First-principles data

elementary step CH₂C(CH₂)NH₂* + * → CH₂C(CH₂)NH* + H* on CoSi₂(111) with Si termination
functional: harmonic transition-state theory on rev-vdW-DF2
remark: this method missed its lab check on barriers
log10(k_1/s⁻¹), forward step, T = 200 °C: 5.0
log10(k_1/s⁻¹), forward step, T = 300 °C: 6.4
log10(k_1/s⁻¹), forward step, T = 400 °C: 7.3
log10 of the reverse rate constant in s⁻¹ at 300 °C, per site at unit coverages: 4.2